Calculated properties

Compound	System	Theory	Remark	Result
N-terminated ε-TaN(10-11) with subsurface interstitial F	least tightly bound of 4 adsorbed F per cell (4.8 per nm²), incorporated at its most favorable site 2.15 to 4.3 Å into the slab, with the others kept on the surface	rev-vdW-DF2	-	maximum host-atom displacement induced by all F atoms in the cell 0.20 Å; host-lattice strain energy per cell due to all F atoms 1.63 eV
the transition state for diffusion of F into the Si/Ti-terminated TiSi(210) surface	axes b < c < a, the most weakly bound atom of an adsorbed layer of 5.1 F atoms/nm² (5 per cell), with the others left on the surface, between its most stable site up to 2.15 Å deep and that 2.15 to 4.3 Å deep	rev-vdW-DF2	-	maximum host-atom displacement induced by all F atoms in the cell 0.91 Å; host-lattice strain energy per cell due to all F atoms 4.47 eV
subsurface N interstitial in Mo(111)	least tightly bound of 3 adsorbed N per cell (5.8 per nm²), incorporated at its most favorable site 2.15 to 4.3 Å into the slab, with the others kept on the surface	rev-vdW-DF2	-	maximum host-atom displacement induced by all N atoms in the cell 0.53 Å; host-lattice strain energy per cell due to all N atoms 2.44 eV
F adatom on the mixed Co/Si-terminated CoSi2(110) surface	most favorable site of the most weakly adsorbed atom at a surface coverage of 9.9 F atoms per nm² (8 per supercell), the rest left on the surface	rev-vdW-DF2	the layer reconstructs the surface, and other reconstructions may be lower; metastable, as a structure with a displaced host atom lies lower	maximum host-atom displacement induced by all F atoms in the cell 1.48 Å; host-lattice strain energy per cell due to all F atoms 2.99 eV